Compound & Symmetry & Functional & Remark & Result \\
\hline
SrCaLa$_2$Au & P4/mmm & r²SCAN+SOC & - & volume 41.5 Å^3/atom \\
MoNiAl & Imma & GGA-PBEsol & - & polycrystalline longitudinal sound velocity 7.058 km s⁻¹; polycrystalline shear wave velocity 4.048 km s⁻¹; Debye characteristic temperature from elastic data 571.8 K \\
ZrV$_4$W & F$\bar{4}$3m & r²SCAN & - & volume 15.2 Å^3/atom \\
Na$_2$InGaTe$_4$ & I$\bar{4}$2m & r²SCAN & without LO-TO splitting & highest optical phonon frequency at Γ 217 cm⁻¹ \\